* otherwise H-covered Si(110), gain peak (mostly the Si-H stretch of SiH bonded to three Si) in the infrared difference spectrum (after less before, reacting groups only, field normal to the surface, 20 cm-1 line width) of the step SiH3Cl(g) → SiH3* + Cl* (at two bonded surface atoms (bare Si and bare Si)), 1.3 nm² cell: r²SCAN+rVV10 (remark: not checked against measurements; the product may have lower forms) increase in IIR per cell, reported as one line of the same peak amplitude 11 km/mol
* HCHO adsorbed on Ru(0001) precovered with trimethylenemethane at 2.9 per nm², 1.02 nm² cell, tmm: trimethylenemethane: optB88-vdW//rev-vdW-DF2 (remark: the same calculation in rev-vdW-DF2 missed its lab check on clean surfaces) Ead (negative = bound) -0.97 eV, weakening of adsorption relative to the clean surface (positive if weaker) 0.39 eV
* wurtzite aluminium nitride, (Zr(Al)–Hᵢ) defect complex, charge +1, spin 1/2, about Cs symmetry, nucleus: Zr with 5 N at 2.04 to 2.90 Å and 1 H at 2.09 Å, part of the defect, 2.09 Å from the atom with the most spin: PBEsol on HSE06 geometries (remark: this charge is never the stable one; the isotropic part lacks core polarization) axial hyperfine parameter b of ⁹¹Zr (defined by A∥ = a + 2b) -14.0 MHz
* gaseous P2H4, name: diphosphane: binary-encounter-Bethe (BEB) theory on Hartree-Fock orbitals with an ωB97M-V threshold (remark: this method missed its lab check) peak electron-impact TICS 8.90 Å²
* TiN/o-ZrO₂/TiN stack in short circuit ((001)-oriented Pca2_1 film, Ti-terminated (111) electrodes), 8 cation planes thick, rock-salt TiN strained to fit the film, abrupt single-domain model, polarization counted from cubic fluorite, with 1/2 N added for each outermost cation at its top interface: RPBE on r²SCAN+rVV10 geometries (remark: not checked against measurements; a band edge is near the Fermi level in r2SCAN+rVV10, so carriers may spill into the film; electrons in the film probably pin an interface's barrier; such voltages were far off in lab checks, mostly with the wrong sign) top-minus-bottom electron barrier asymmetry at D = 0, expressed as a voltage 0.14 V
* nonpolar orthorhombic Pbcn polymorph of Hf₀.₅Zr₀.₅O₂ at cation fractions of 6.25% Y and 3.12% W, relaxed lattice parameters and positions (zero stress), one Zr₁₅Hf₁₄Y₂WO₆₄ SQS, no configurational averaging: HSE06 on r²SCAN+rVV10 geometries (remark: not checked against measurements) computed energy gap (counting any defect levels) 4.5 eV
* ligand-exchange pathway from Ti(CH₃)Cl₃ + BCl₃ to TiCl₄ + BCl₂CH₃ in the gas phase: CCSD(T)//ωB97X-D3(BJ) (remark: not checked against measurements; its basis overbinds saddles with such heavy atoms, so the barrier is probably too low) enthalpy barrier at 298 K with respect to the free reactants on the singlet potential energy surface 73.6 kJ mol⁻¹
* adsorbate-free Au(111), etch step SF6(g) → F (on 2 Au) + SF5 (on 2 Au), where the SF5 is held only through its F, with no bond from its S to the surface (SF6 breaking its S-F bond), 1.16 nm^2 surface supercell: rev-vdW-DF2//r²SCAN+rVV10 (remark: not checked against measurements; a higher saddle may lie on the way; the saddle covers only a later part of the step; the saddle covers only part of the step; the saddle may be that of another motion) energy barrier for the back reaction 0.10 eV
* clean (111) surface of aluminum, Cl atom (bonded to Al of the surface) of the adsorbed product of the step TaCl5 → TaCl4* + Cl*, 0.91 nm⁻² coverage: RPBE ΔSCF on r²SCAN+rVV10 geometries (remark: its lab check passed, but had no case like this; the product may have lower forms) EB(Cl 2p3/2) (EF = 0, calibrated to one experimental line) 198.08 eV
* bixbyite In2O3 (Ia-3), Be on In's site, charge +1, spin 1, on the In site with 6 O at a mean 2.19 Å, about C1 symmetry, nucleus: In with 6 O at 2.14 to 2.32 Å, 2.24 Å from the atom with the most spin: r²SCAN on HSE06 geometries (remark: a lower, rearranged state exists) N↑ − N↓ in the atom's Voronoi cell -0.006 electrons
* 3C-gallium monophosphide, (Te(P)–V(P)) defect complex, charge +1, spin 1/2, about C1 symmetry, nucleus: P with 4 Ga at 2.33 to 2.37 Å, 2.37 Å from the atom with the most spin: hybrid DFT (HSE06) (remark: this charge is never the stable one; the isotropic part lacks core polarization) ³¹P isotropic hyperfine interaction a_iso 108 MHz, ³¹P dipolar HFC A_dip (A∥ = A_iso + 2A_dip) 18.2 MHz
* aqueous complexation of [Fe(H₂O)₆]³⁺ with the dianion C₄H₂O₄²⁻ yielding [Fe(C₄H₂O₄)(H₂O)₄]⁺ plus 2 H₂O, ligand, in any protonation state: maleate: ωB97M-V/SMD//B3LYP-D4 with no outer waters (remark: this method missed its lab check; the method's mean absolute error on like measurements is 9.3 log units) log₁₀ K_bind (25 °C) 24.5, standard Gibbs free energy change for the reaction at 25 °C -139.6 kJ mol⁻¹